a-InGaO (In:Ga = 1:5), O atom (bonded to 3 Ga; 3.66 Å from the defect) at interstitial H (charge -1; as a hydroxyl; nearest metals Ga at 2.5 Å, In at 2.6 Å, Ga at 2.7 Å, Ga at 3.0 Å and Ga at 3.1 Å) | HSE06 on r2SCAN geometries (remark: such values missed their lab check; a learned potential made the glass; metals trap two of the electrons, and in HSE06 such forms are almost never as stable as charge +1) | oxygen-17 quadrupolar coupling C_Q: 4.56 MHz
surface of amorphous Al<sub>2</sub>O<sub>3</sub>, initially clean, with HF adsorbed at an areal density of 9.9 nm⁻², 1.11 nm² surface cell | r2SCAN+rVV10 (remark: a rebuilt layer, which a real surface needn't reach; from a provisional projection; one patch of a glass that a learned potential made; the slab may be too thin) | mean ICOHP in the unmodified structure for the back bonds to O that remain intact when surface Al binds 2 added F and is lifted: -6.70 eV | avg. intact Al-O back-bond ICOHP (after modification, lifted surface Al bonded to 2 added F): -5.06 eV
aqueous cleavage of the Sn-O bond of Sn(OH)3-OZn(OH)(H2O)2 (a cluster model of an oxide of In, Ga, Zn or Sn, such as IGZO or ITO) by H3PO4, pathway with the entering group first bound to the metal, at 1 M etchant with 3 more explicit waters | ωB97M-V/SMD//B3LYP-D4 (remark: this method missed its lab check; the metal has fewer neighbors than in many solids, so may react far more easily than its film; the metal may hold too few waters; ωB97M-V's barriers on metals are below measured ones; forms with a further bridge, which can be much lower, were left out) | ΔG‡ component at 25 °C from the electronic energy in vacuum: 22.2 kJ mol⁻¹ | continuum solvation contribution to ΔG‡ at 25 °C: 36.3 kJ mol⁻¹ | ΔZPVE term in ΔG‡ (25 °C): 2.0 kJ mol⁻¹ | ΔH‡_thermal (25 °C, excl. ZPE): -5.4 kJ mol⁻¹ | contribution of the entropy of activation to ΔG‡ at 25 °C (−TΔS‡): 10.3 kJ mol⁻¹
gas-phase dissociative electron attachment e⁻ + MgEtCl → MgEt + Cl⁻ | CCSD(T)//ωB97X-D3(BJ) (remark: not checked against measurements) | thermochemical onset at 0 K: 1.37 eV
amorphous SiO<sub>2</sub> slab with an areal density of 4.1 OH per nm², etch step (*O)3Si(OH) + HF(g) + HF(g) → (*O)2SiF(OH) + *OH + HF(g) (HF breaking the Si-O back bond, with a second HF as the proton's relay), starting geometry around one Si atom: Si-O bonds of 1.60, 1.63, 1.64 and 1.64 Å, in a cell of 1.45 nm² | r2SCAN+rVV10 (remark: one patch of a glass that a learned potential made; one site of one small amorphous model; the surface is metastable, as it has a lower form) | ν<sub>imag</sub> of the transition state (lower bound): 259 cm^-1
gaseous H2NO, name: aminoxyl radical | ωB97X-D3(BJ) | ω_1 (harmonic, 6 modes in ascending order): 283 cm^-1 | ω_2 (harmonic, 6 modes in ascending order): 1286 cm^-1 | ω_3 (harmonic, 6 modes in ascending order): 1431 cm^-1 | ω_4 (harmonic, 6 modes in ascending order): 1680 cm^-1 | ω_5 (harmonic, 6 modes in ascending order): 3468 cm^-1 | ω_6 (harmonic, 6 modes in ascending order): 3599 cm^-1
the gas-phase dissociation GeCl(OMe)⁺ → Ge(OMe) + Cl⁺ | ωB97M-V//ωB97X-D3(BJ) (remark: not checked against measurements) | energy change on dissociation at 0 K: 7.61 eV
gaseous SiH3N(C(CH3)(NCH(CH3)2))(CH(CH3)2) | PBE0-D3(BJ) | molecular dipole moment: 3.18 D | E<sub>HOMO</sub>: -6.26 eV | computed frontier orbital energy gap: 5.91 eV | ZPE: 710.4 kJ mol⁻¹ | standard entropy S° at 298 K: 501 J/(mol K)